Calculated properties

NaO4Ti2 (space group #62) by r²SCAN+U => distance between the nearest titanium and oxygen atoms 1.94 Å, distance between the nearest sodium and oxygen atoms 2.38 Å
GdCmS3 (space group #62) by r2SCAN => distance between the nearest gadolinium and sulfur atoms 2.76 Å, shortest Cm–S bond length 2.78 Å
Fe4IrNb (space group #216) by r2SCAN => Fe–Fe nearest-neighbor distance 2.39 Å, distance between the nearest iron and iridium atoms 2.81 Å, distance between the nearest niobium and iron atoms 2.81 Å
Ce4SbTe3 (space group I4/mmm) by r²SCAN+rVV10 => distance between the nearest cerium and antimony atoms 3.18 Å, distance between the nearest cerium and tellurium atoms 3.21 Å